First-principles data

Within DFT (r2SCAN), the Si–Zn complex (Si_Ga–Zn_Ga) in GaAs (charge state 0, Cs symmetry) is found to have an average Si–As bond length (4 bonds of the defect Si, 64-site supercell, single k-point) of 2.395 angstrom and a total spin magnetic moment of 0 Bohr magnetons.